Crystal & Space group & Case & Method & Remark & Result & measured \\
\hline
MgPd2Ga & I4/mmm & - & r²SCAN & - & magnetic moment 0.00 μB per atom & - \\
tetragonal tungsten(VI) oxide & #130 & element: O & r2SCAN+U & - & surface oxygen vacancy formation energy 4.03 eV & - \\
Ni$_{5}$Zn$_{8}$ (110) surface & #217 & - & r²SCAN & - & molecular H$_{2}$O adsorption energy (DFT, r2SCAN) -0.45 eV & - \\
Sr3SbBr3 & Pm-3m & - & HSE06 & - & calculated direct band gap 2.29 eV & - \\
BeCdSn$_{2}$P$_{4}$ & #82 & - & HSE06 & - & calculated direct band gap 1.59 eV; calculated band-gap energy (incl. SOC) 1.55 eV & - \\
LiMgMnIn$_{13}$GaAs$_{16}$ & #1 & - & r2SCAN+rVV10 & the magnetic order is undecided & maximum local magnetic moment 3.98 μ_B; magnetic polarization J 0.05 T; modulus of the electron spin polarization P(E$_{F}$) 83 % & - \\
Cu2AlBTe4 & I-4 & (211) surface & r²SCAN & may be polar & surface formation energy 0.49 J m-2 & - \\
ZnAl$_{2}$P$_{2}$S & #29 & - & HSE06 & - & calculated electronic band gap 3.17 eV & - \\
AgAuIn2S4 & I-42m & - & r2SCAN+rVV10 & - & ΔH$_{f}$ -0.45 eV/atom & - \\
MgHfAs$_{2}$ (010) surface & #58 & - & r²SCAN & - & E$_{vac}$ − E$_{F}$ 5.02 eV & - \\
CoNi$_{7}$ & #225 & - & r²SCAN & - & maximum local magnetic moment 1.96 μ_B; magnetic polarization J 0.95 T; modulus of the electron spin polarization P(E$_{F}$) 72 %; ferromagnetic stabilization energy relative to the lowest competing magnetic order 38 meV per magnetic atom & - \\
Al3SbI6 & P21 & - & r2SCAN+rVV10 & - & magnetic moment 0.00 μB per atom & - \\
Cs$_{3}$Ca$_{2}$F$_{7}$ & #139 & - & r2SCAN+rVV10 & - & mean atomic volume 19.8 Å³/atom & - \\
Sr$_{7}$Cu$_{24}$PtO$_{32}$ & #35 & - & r2SCAN+U & - & density 5.58 g/cc; decomposition energy (negative if stable) 61 meV/atom & - \\
Cd$_{2}$SbN$_{3}$ & #36 & - & r2SCAN+rVV10 & - & incompressibility 126 GPa & - \\
Zn2As2O7 & C2/c & (100) surface & r²SCAN & - & valence band maximum below the vacuum level 7.99 eV & - \\
In4GeS4 & Pa-3 & - & r²SCAN & - & rigidity modulus 19 GPa; Young modulus 49 GPa & - \\
hexagonal tricopper arsenide & #185 & - & r²SCAN & - & incompressibility 119 GPa & - \\
ZrRe3N6 & P63/mcm & - & r²SCAN & - & density 10.61 g/cc; decomposition energy (negative if stable) -69 meV/atom; cohesive energy (E$_{coh}$) 6.24 eV/atom; total DOS at the Fermi energy 0.40 per eV per atom & - \\
covellite copper monosulfide & - & - & r²SCAN & - & r2SCAN-calculated adsorption energy E$_{ads}$ for OH 0.79 eV & - \\
Ra$_{2}$BaSrRu$_{2}$O$_{9}$ & #194 & - & r²SCAN & - & density 7.13 g/cc; decomposition energy (negative if stable) -1 meV/atom; cohesive energy (E$_{coh}$) 5.27 eV/atom & - \\
Pb$_{2}$ZnTeO$_{6}$ & #225 & - & HSE06 & - & mean atomic volume 12.8 Å³/atom & - \\
YAsO & #129 & - & r²SCAN & - & ΔH$_{f}$ -2.50 eV/atom & - \\
pyrochlore yttrium hafnate & #227 & - & r²SCAN & - & static relative permittivity 35.8 & - \\
Sc$_{2}$ON (101) surface & #141 & - & PBEsol & - & E$_{vac}$ − E$_{F}$ 2.02 eV & - \\
MgNiH$_{3}$ & #221 & - & r²SCAN & - & density 3.92 g/cc; decomposition energy (negative if stable) 34 meV/atom; cohesive energy (E$_{coh}$) 2.86 eV/atom; total DOS at the Fermi energy 0.12 per eV per atom & - \\
MgHgZn2Te4 & I-42m & - & r2SCAN+rVV10 & - & magnetic moment 0.00 μB per atom & - \\
magnesium oxide (MgO) & #194 & (10$\bar{1}$0) surface plane & r²SCAN & - & surface formation energy 1.69 J m-2 & MgO (Fm-3m): mean surface energy = 1 J/m² (298 K) \\
MgAlBO4 & P21/m & - & PBE0 & - & calculated direct band gap 7.96 eV; density 3.49 g/cc; decomposition energy (negative if stable) 26 meV/atom & MgAlBO4 (sinhalite, Pnma): density = 3.48 g/cm³ (single crystal) \\
CoRuSbTe$_{3}$ & #4 & - & r2SCAN+rVV10 & - & ΔH$_{f}$ -0.23 eV/atom & - \\
Zr$_{5}$In$_{12}$Sn$_{3}$ & #87 & - & LDA & - & ΔH$_{f}$ -0.33 eV/atom & - \\
InAs$_{3}$O$_{9}$ (001) surface & #14 & - & r²SCAN & - & surface formation energy 0.54 J m-2 & - \\